Computed values

rev-vdW-DF2 predicts that CH3NCHCCH2* → CH2CCHNCH2* + H* on Al/Cu-terminated θ-CuAl2(101) has a C-H bond length in the transition state (breaking bond) of 1.82 angstrom, an absolute value of the transition-state imaginary frequency, frozen slab of 682 cm^-1, a net Bader charge of the adsorbate at the transition state of -1.94 e and a zero-point energy correction to the forward activation energy of -0.18 eV.
rev-vdW-DF2 gives the dissociation of adsorbed CH3CH into adsorbed CH2CH and H on Ir(100) a C-H bond length in the transition state (breaking bond) of 1.44 angstrom, an absolute value of the transition-state imaginary frequency, frozen slab of 601 cm^-1, a net Bader charge of the adsorbate at the transition state of -0.10 e and a zero-point energy correction to the forward activation energy of -0.12 eV.
rev-vdW-DF2 predicts that the reaction Ru(acac)* → Ru(CH3C(O)CHC(CH2)O)* + H* on Al/Ru-terminated RuAl(110) (acac: acetylacetonate) has a C-H bond length in the transition state (breaking bond) of 1.44 angstrom, an absolute value of the transition-state imaginary frequency, frozen slab of 727 cm^-1, a net Bader charge of the adsorbate at the transition state of -1.41 e and a zero-point energy correction to the forward activation energy of -0.16 eV.
rev-vdW-DF2 gives the reaction Rh(C2H4)2(acac)* → Rh(CH3C(O)CHC(CH2)O)(C2H4)2* + H* on Rh(211) precovered with 4.5 Si per nm² (1.78 nm² cell, acac: acetylacetonate) a C-H bond length in the transition state (breaking bond) of 1.48 angstrom, an absolute value of the transition-state imaginary frequency, frozen slab of 896 cm^-1, a net Bader charge of the adsorbate at the transition state of -2.14 e and a zero-point energy correction to the forward activation energy of -0.14 eV.
rev-vdW-DF2 predicts that cleavage of hydrogen from surface-bound Ni(CH2CHCH2)2, with Ni(CH2CHCH2)(CH2CHCH) and H both staying adsorbed, on Ni2Al3(10-11) terminated by aluminum has a C-H bond length in the transition state (breaking bond) of 1.60 angstrom, an absolute value of the transition-state imaginary frequency, frozen slab of 1039 cm^-1, a net Bader charge of the adsorbate at the transition state of -3.47 e and a zero-point energy correction to the forward activation energy of -0.18 eV.
rev-vdW-DF2 predicts that the reaction chd* → cyclo[CH2CHCHCHCHCH]* + H* on Mo(110) precovered with 2.7 CH2CHCH2 per nm² (1.12 nm² cell, chd: 1,3-cyclohexadiene) (remark: the layer rearranges into a higher form than its reference, and a lower one may exist) has a C-H bond length in the transition state (breaking bond) of 1.48 angstrom, an absolute value of the transition-state imaginary frequency, frozen slab of 972 cm^-1, a net Bader charge of the adsorbate at the transition state of -1.18 e and a zero-point energy correction to the forward activation energy of -0.15 eV.
rev-vdW-DF2 gives CH3CH(CH3)OH* → CH3CH(CH2)OH* + H* on Ru(0001) precovered with 2.9 PF3/nm² (1.02 nm² cell) a C-H bond length in the transition state (breaking bond) of 1.54 angstrom, an absolute value of the transition-state imaginary frequency, frozen slab of 947 cm^-1, a net Bader charge of the adsorbate at the transition state of -0.02 e and a zero-point energy correction to the forward activation energy of -0.14 eV.
rev-vdW-DF2 predicts that the reaction CHOH* → COH* + H* on Al-terminated D023-ZrAl3(110) has a C-H bond length in the transition state (breaking bond) of 1.61 angstrom, an absolute value of the transition-state imaginary frequency, frozen slab of 898 cm^-1, a net Bader charge of the adsorbate at the transition state of -1.87 e and a zero-point energy correction to the forward activation energy of -0.15 eV.